| Formula | Theory | Remark | Adsorption energy from the free atom, once it has entered or rearranged the surface [eV] |
|---|---|---|---|
| lone Hf adatom on stepped Pd(111) at the B step (triangular microfacet) | PBEsol | the same calculation in r2SCAN+rVV10 missed its lab check on metal adatoms; the program warned about an electronic state; one such structure, met by chance | -10.032 |
| isolated Ta adatom on Cu(110) under 1.5% biaxial compressive strain | r²SCAN+rVV10 | this method missed its lab check on metal adatoms; one such structure, met by chance | -6.033 |
| single Pt adatom at a type-A step edge (square microfacet) of Ag(111) | r²SCAN+rVV10 | this method missed its lab check on metal adatoms; one such structure, met by chance | -5.648 |
| isolated Ta adatom on Au(111) under 3% biaxial compressive strain | r²SCAN+rVV10 | this method missed its lab check on metal adatoms; functionals disagree on its spin; one such structure, met by chance | -7.583 |
| Rh adatom at a close-packed V(110) step | PBEsol | the same calculation in r2SCAN+rVV10 missed its lab check on metal adatoms; one such structure, met by chance | -7.941 |
| a single Nb adatom on bare InAs(110) | r²SCAN+rVV10 | this method missed its lab check on metal adatoms; functionals disagree on its spin; one such structure, met by chance | -4.567 |